According to ωB97M-V//r2SCAN+rVV10, HNEt2 adsorbed on amorphous Al2O3 with 7.2 OH per nm² (molecular adsorption, coverage 0.90 nm⁻²) (remark: not checked against measurements; one small patch, and a learned potential made the glass; the surface is metastable, as it has a lower form) has an adsorption energy E_ads (negative = exothermic) of -1.54 eV.
At the ωB97M-V//r2SCAN+rVV10 level, HfCp2Cl2 adsorbed on amorphous SiO2 with 4.1 F per nm² (molecular adsorption, coverage 0.69 nm⁻²) (remark: not checked against measurements; one small patch, and a learned potential made the glass; the surface is metastable, as it has a lower form) shows an adsorption energy E_ads (negative = exothermic) of -0.84 eV.
At the RPBE-D3//r2SCAN+rVV10 level, Mo(CO)6 on Si(100)(2×1) with a single OH and a single H on each dimer, the OH groups aligned on one side of the row (molecular adsorption, coverage 0.85 nm⁻²) (remark: not checked against measurements) shows an adsorption energy E_ads (negative = exothermic) of -0.42 eV.
At the RPBE-D3//r2SCAN+rVV10 level, SiMe3Cl adsorbed on hydroxylated monoclinic HfO2(001), with 7.6 bridging OH per nm² (molecular adsorption, coverage 0.95 nm⁻²) (remark: not checked against measurements; at best metastable, as a reacted form is lower in r2SCAN+rVV10) shows an adsorption energy E_ads (negative = exothermic) of -0.57 eV.